First-principles data

Q: What does r2SCAN+rVV10 give for KFeS2 (C2/c)?
A: The D_calc is 2.74 g/cm3, the formation energy with respect to competing phases is -45 meV atom⁻¹ and the E_coh is 4.03 eV/atom.
In experiments on KFeS2 (C2/c), the density is 2.563 g/cm³.

Task: estimate the r²SCAN result for Ba3Os2Tc2O12 (R-3m).
Answer: cell volume per atom 13.1 Å3/atom